Al1 C2 Hf4 Se1 (P6̄m2, #187), (112̄0) facet, thickness t = 5.0 Å
functional: LDA
remark: doubtful: it includes the strain energy of another functional's geometry
surface energy σ: 2.59 J/m²

Pd1 Sb1 Sr1 (P6₃/mmc, #194), (112̄0) facet, thickness t = 11.2 Å
functional: PET-OMat-S (machine-learned potential)
surface energy σ: 0.78 J/m²

Ge1 O4 Sn1 (I4₁md, #109), (110) facet, thickness t = 9.2 Å
functional: r2SCAN+D3(BJ)
surface energy σ: 1.39 J/m²

Cu1 Ni2 Sn4 (R3̄m, #166), (101̄1) facet, thickness t = 3.6 Å
functional: PET-MAD-S 1.6 (machine-learned potential)
surface energy σ: 0.86 J/m²

MgHg3ZnTe5 (R3m), (11-20) surface, 4.5 Å film
functional: MACE-MPA-0+D3(BJ) (machine-learned potential)
surface energy σ: 0.29 J/m²

AgAs2 (P21/c), (001) surface, 3.9 Å film
functional: r²SCAN
surface energy σ: 0.58 J/m²

Pd3AuBi6Sb2 (R-3), (0001) surface, 4.0 Å film
functional: GGA-PBEsol
remark: doubtful: the cells may differ in a second way, such as a distortion that only some of them made, so their differences needn't come from the stated change
surface energy σ: 0.39 J/m²

Au1 Pd3 Zn1 (C2/c, #15), (001) facet, thickness t = 6.8 Å
functional: SevenNet-0 (machine-learned potential)
surface energy σ: 1.15 J/m²

Ag5 Se1 (P6̄2m, #189), (101̄0) facet, thickness t = 13.1 Å
functional: AM05
remark: doubtful: it includes the strain energy of another functional's geometry
surface energy σ: 1.02 J/m²

S1 Se2 Te2 Zn5 (Cm, #8), (010) facet, thickness t = 4.1 Å
functional: r2SCAN+D3(BJ)-ATM+SOC
remark: doubtful: it includes the strain energy of another functional's geometry
surface energy σ: 0.38 J/m²

Ag1 Br2 I1 (C2/m, #12), (100) facet, thickness t = 14.7 Å
functional: r²SCAN
surface energy σ: 0.10 J/m²

Al2 O6 Sr1 Ti1 (C2/c, #15), (010) facet, thickness t = 11.0 Å
functional: MACE-MPA-0 (machine-learned potential)
surface energy σ: 1.82 J/m²

Cs2LiCrBr6 (P-3m1), (10-10) surface, 12.9 Å film
functional: vdW-DF2
remark: doubtful: it includes the strain energy of another functional's geometry
surface energy σ: 0.19 J/m²

Be1 K4 P2 (R3̄m, #166), (112̄0) facet, thickness t = 13.8 Å
functional: WC
remark: doubtful: it includes the strain energy of another functional's geometry
surface energy σ: 0.42 J/m²

Co1 Mn3 (Fm3̄m, #225), (110) facet, thickness t = 6.0 Å
functional: PET-OMat-S (machine-learned potential)
surface energy σ: 2.33 J/m²

N5 Sc4 Y1 (C2/m, #12), (100) facet, thickness t = 9.3 Å
functional: GGA-PBEsol
surface energy σ: 3.05 J/m²